Simulation summary

With ωB97X-D3(BJ), we obtain for the gas-phase reaction between SiH2Cl2 and SiH2 yielding the insertion product SiH3SiHCl2 a ΔS of reaction at 1 bar and 298 K of -142.2 J/(mol K) and a zero-point energy correction to the reaction enthalpy of 13.5 kJ mol⁻¹. Calculations on the gas-phase reaction WCl5 + SiF(OH)(OSiH3)2 → W(OSiF(OSiH3)2)Cl4 + HCl (second reactant: a molecular model of a silanol beside a fluoride; surface modeled: silica) with ωB97X-D3(BJ) yield a ΔS of reaction at 1 bar and 298 K of -62.1 J/(mol K) and a zero-point energy correction to the reaction enthalpy of -6.2 kJ mol⁻¹. With ωB97X-D3(BJ), we obtain for H + SiH4 → H2 + SiH3 (abstraction, gas phase) a ΔS of reaction at 1 bar and 298 K of 28.4 J/(mol K) and a zero-point energy correction to the reaction enthalpy of 0.0 kJ mol⁻¹. Calculations on the gas-phase reaction Hf(CH3)2Cp2 + cyclo[OSiH2OSiH2OSiH2] → Hf(OSiH2OSiH2OSiH2(cyclo[CHCHCHCHCH]))(CH3)2Cp (second reactant: a molecular model of a siloxane ring of three Si; surface modeled: silica) with ωB97X-D3(BJ) yield a ΔS of reaction at 1 bar and 298 K of -125.8 J/(mol K) and a zero-point energy correction to the reaction enthalpy of -6.9 kJ mol⁻¹. With ωB97X-D3(BJ), we obtain for the gas-phase reaction HfCl4 + SiH(OSiH3)3 → Hf(Si(OSiH3)3)Cl3 + HCl (second reactant: a molecular model of a hydride; surface modeled: silica) (remark: the new group bends back onto the metal, which a surface may not allow) a ΔS of reaction at 1 bar and 298 K of -11.9 J/(mol K) and a zero-point energy correction to the reaction enthalpy of -6.9 kJ mol⁻¹. With ωB97X-D3(BJ), we obtain for the gas-phase insertion WO2Cl2 + SiCl2 → WO2(SiCl3)Cl a ΔS of reaction at 1 bar and 298 K of -164.0 J/(mol K) and a zero-point energy correction to the reaction enthalpy of 5.2 kJ mol⁻¹. With ωB97X-D3(BJ), we obtain for the bimolecular gas-phase exchange Ga(CH3)3 + Al(C2H5)3 → Ga(C2H5)(CH3)2 + Al(C2H5)2(CH3) a ΔS of reaction at 1 bar and 298 K of 22.7 J/(mol K) and a zero-point energy correction to the reaction enthalpy of -0.2 kJ mol⁻¹. With ωB97X-D3(BJ), we obtain for the ZrCl3 + SiCl4 abstraction channel of the gas-phase ZrCl4 + SiCl3 reaction a ΔS of reaction at 1 bar and 298 K of -9.4 J/(mol K) and a zero-point energy correction to the reaction enthalpy of 1.6 kJ mol⁻¹. With ωB97X-D3(BJ), we obtain for the gas-phase reaction Hf(N(CH3)2)3Cp + Si(NH2)4 → Hf(NHSi(NH2)3)(N(CH3)2)2Cp + HN(CH3)2 (second reactant: a molecular model of an amino group; surface modeled: silicon nitride) (remark: the new group bends back onto the metal, which a surface may not allow) a ΔS of reaction at 1 bar and 298 K of -25.1 J/(mol K) and a zero-point energy correction to the reaction enthalpy of 7.1 kJ mol⁻¹. With ωB97X-D3(BJ), we obtain for the gas-phase reaction SiCl3(CH2CH2CH3) + Si(OOH)(OSiH3)3 → Si(OSiH3)3(OOSiCl2(CH2CH2CH3)) + HCl (second reactant: a molecular model of a hydroperoxide; surface modeled: silica) a ΔS of reaction at 1 bar and 298 K of -56.1 J/(mol K) and a zero-point energy correction to the reaction enthalpy of -11.0 kJ mol⁻¹. With ωB97X-D3(BJ), we obtain for the gas-phase oxidative addition Ru(dmbd)(CO)2 + SiH4 → RuH(SiH3)(dmbd)(CO)2 (dmbd: 2,3-dimethylbutadiene) (remark: the bond is only partly broken in the product) a ΔS of reaction at 1 bar and 298 K of -162.1 J/(mol K) and a zero-point energy correction to the reaction enthalpy of 10.5 kJ mol⁻¹. Calculations on the gas-phase insertion ZnCl2 + SiCl2 → Zn(SiCl3)Cl with ωB97X-D3(BJ) yield a ΔS of reaction at 1 bar and 298 K of -156.4 J/(mol K) and a zero-point energy correction to the reaction enthalpy of 6.0 kJ mol⁻¹.